Simulation summary

crystal; case; functional; remark; result
diamond (carbon); substitutional calcium, charge -2; HSE06; from a small supercell, whose images affect the defect strongly; "d(Ca–C) for the 4 closest C atoms 1.94 Å; force constant k of the Ca–C stretch (4 nearest C atoms) 27.1 eV/Å²"
amorphous InGaZnO4 of low density (4.75 g/cm³); "Ga atom (neighbours O at 1.82, 1.83, 1.83 and 1.84 Å; nearest metal Zn at 2.73 Å), defect-free, quenched sample 3"; r2SCAN ΔSCF; "not checked against measurements; a learned potential made the glass"; Ga 2p core-level binding energy shift relative to the Ga average in the defect-free film -0.33 eV